r²SCANh run on SrInGaO4 (space group Imma) finished: excess enthalpy over a mechanical mixture of Fd-3m SrIn2O4 and Fd-3m SrGa2O4 = 8.316 meV atom⁻¹